{"formula": "BP", "sg": "F-43m", "case": "90° Shockley partial, Burgers vector 1/6⟨112⟩, line along ⟨110⟩, glide plane (111), core structure: glide set, with the single-period reconstruction, dipole array with cores 16 Å apart", "xc": "r2SCAN meta-GGA", "remark": "not checked against measurements; the cell has little or no gap, so it may not be converged", "smallest bond angle (at the P core) [degrees]": 88, "largest bond angle (at the P core) [degrees]": 140}